Computed values

1. Ca2CuGa [Fm-3m]: r2SCAN meta-GGA (remark: without LO-TO splitting) maximum zone-center phonon frequency (no LO-TO splitting) 204 cm^-1
2. HfNiBi [F-43m], under biaxial strain of -1.5% in the (110) plane: SevenNet-0 (machine-learned potential) (remark: without LO-TO splitting) maximum zone-center phonon frequency (no LO-TO splitting) 176 cm^-1